formula; symmetry; case; functional; calculated direct gap Eg,dir [eV]
Y2SSe2; C2/m; -; DD-RSH-CAM; 3.034
AgCu2PS4; Pmn21; -1.6% biaxial strain in the (001) plane; vdW-DF-cx; 1.389